Calculated properties

| Formula | System | Theory | Remark | Net Rh growth per cycle (300 °C) [atoms/nm²] | Net Rh growth per cycle (400 °C) [atoms/nm²] |
|---|---|---|---|---|---|
| thermal ALD of Rh on Rh(111) from Rh(acac)(CO)2, then O2, then H2 | doses: 10 Pa for 2 s then 100 Pa for 10 s then 100 Pa for 10 s, with 5 s purges, acac: acetylacetonate | a mean-field microkinetic model on rev-vdW-DF2 (worse than guessing on published processes) | this model missed its lab check; the model has no sink for the precursor's carbon, so any that stays limits growth; unlimited, CVD-like growth from an endless supply of gas, with solid C favoured | 5.9 | 51 |